Compound; Space group; Theory; Remark; Energy of mixing from CaAsP2 and SrAsP2 in the P-1 structure [meV/atom]
SrCaAs2P4; P1, No. 1; SOGGA11-X; doubtful: it includes the strain energy of another functional's geometry; 6.441